When Cs2ScAlTe4 in C2, no. 5 (biaxially strained by +1% in the (001) plane) is calculated with DFT-r2SCAN, the longest Te bond length in the first coordination shell is 2.774 Å and the lattice strain perpendicular to the (001) planes is -0.345 %.
We ran DFT-PBEsol on SrLa2AlC in P4/mmm, no. 123 (at the lattice parameters of SrLa2AlO) and found that its DOS within ~0.2 eV of EF is 0.954 states/eV per atom, its direction-averaged Drude plasma frequency is 3.609 eV, its bare in-plane plasma frequency ωp,ab is 3.672 eV, its ħω_p,c is 3.477 eV, its direction-averaged resistivity scaling figure of merit (ρ0λ) is 15.53 10⁻¹⁶ Ω m² and its bulk resistivity × MFP, basal plane is 15.08 10⁻¹⁶ Ω m².
When SrZrAs2O8 in C2/m, no. 12 is calculated with DFT-r2SCAN (remark: without LO-TO splitting), the highest optical phonon frequency at Γ is 948 cm^-1.
When rhombohedral BiFeO3 (-1.5% strain along the [0001] axis, no transverse cell relaxation) is calculated with DFT-HSE06, the average distance from each atom to its closest neighbor is 2.005 Å, the shortest Bi nearest-neighbour distance is 2.246 Å and the longest Bi bond length in the first coordination shell is 2.523 Å.